Computed values

trigonal Mo$_2$S$_2$SeTe (space group P3m1, #156) by r²SCAN+rVV10 → CBM effective mass 0.67 m₀
rhombohedral ordered Sn$_{0.5}$Ge$_{1.5}$C$_5$ (space group R3m, #160) by BLYP → DOS within ~0.4 eV of E$_F$ 0.088 states/eV per atom
cubic AlFeLa$_2$Se$_6$ (space group Fm$\bar{3}$m, #225) by AM05 → DOS within ~0.2 eV of E$_F$ 0.762 states/eV per atom, spin polarisation near the Fermi level -42.10 %, highest spin moment of any atom 2.679 μB
Zr3TiS8 (space group R-3m), at 4 GPa by r²SCAN0 → computed smallest direct gap 1.650 eV
tetragonal Al$_5$Co$_4$Mo (space group P4/mmm, #123), under biaxial strain of -3% in the (100) plane by HSE06 → computed band gap E$_g$ 0.00 eV
IrS2 (space group P42/mnm) by LDA → heat of formation -0.36 eV atom⁻¹ [expt.: IrS2 (Pnma): formation enthalpy -138 kJ/mol]
trigonal TiRu$_2$VN$_4$ (space group P3m1, #156) by PBEsol+DMFT → max. long-lived d moment (PM state) 0.231 μB, maximum instantaneous local moment of a d shell 1.665 μB, quasiparticle mass enhancement 1.234
rhombohedral Ni$_3$Pt$_2$Fe$_3$ (space group R3m, #160) by r2SCAN → magnetic moment per atom 1.47 Bohr magnetons per atom